Computed values

We ran DFT-PBEsol on a neutral S vacancy (V_{S}) (site 2 of 2) in La4 Pt1 S2 Se1 in P2/m (32-atom cell) and found that its mean density of states in a window of roughly ±0.4 eV centred on E_F is 0.749 states/eV per atom.

When Pd substituting for Ta (Pd_{Ta}) in L12 TaRh3 (1 in 8) is calculated with DFT-HSE06, the mean density of states in a window of roughly ±0.4 eV centred on E_F is 0.498 states/eV per atom.

When H substituting for O (H_{O}) (site 1 of 4) in Hf1 O8 Ti1 W2 in Cmm2 (12.5% H) is calculated with DFT-r2SCAN, the mean density of states in a window of roughly ±0.4 eV centred on E_F is 0.367 states/eV per atom.

We ran DFT-HSE06 on Zr substituting for Hf in HfMn2Ga5 in C2/m (1 in 4) and found that its mean density of states in a window of roughly ±0.4 eV centred on E_F is 0.267 states/eV per atom, its spin polarization near the Fermi level is -10.06 %, its total spin magnetic moment of the cell is 26.49 μB and its largest on-site spin moment is 3.691 μB.

When Mo5 Ta7 in Cmmm is calculated with DFT-HSE06, the mean density of states in a window of roughly ±0.4 eV centred on E_F is 0.682 states/eV per atom.

We ran DFT-r2SCAN on Cu1 Ni2 O6 Te1 in R3 (remark: doubtful) and found that its mean density of states in a window of roughly ±0.4 eV centred on E_F is 0.279 states/eV per atom, its spin polarization near the Fermi level is -93.63 % and its largest on-site spin moment is 1.654 μB.

When C substituting for N in ScZrN in P3m1 (1 in 9) is calculated with DFT-HSE06, the mean density of states in a window of roughly ±0.4 eV centred on E_F is 0.467 states/eV per atom.

We ran DFT (LDA) on neutral Ir on the Hf site (Ir_{Hf}) in B4 Hf1 Ir3 in P63/m (32-atom cell) and found that its mean density of states in a window of roughly ±0.4 eV centred on E_F is 0.261 states/eV per atom.

We ran r²SCAN+SOC on Ru substituting for Ti (Ru_{Ti}) in L12 titanium trialuminide in Pm-3m (25% Ru) and found that its mean density of states in a window of roughly ±0.4 eV centred on E_F is 0.486 states/eV per atom.

When a neutral Au self-interstitial (Au_{i}) in Al4 Au1 Pt3 Y2 in P-4m2 (30-atom cell) is calculated with DFT-PBEsol, the mean density of states in a window of roughly ±0.4 eV centred on E_F is 0.505 states/eV per atom.

We ran DFT-r2SCAN on a neutral Si vacancy (V_{Si}) in a sheet of As1 Hf2 Si1 Te2 (54-atom cell) (remark: doubtful) and found that its mean density of states in a window of roughly ±0.4 eV centred on E_F is 0.218 states/eV per atom.

When Au3 Sb2 in R-3m is calculated with optB88-vdW, the mean density of states in a window of roughly ±0.4 eV centred on E_F is 0.445 states/eV per atom.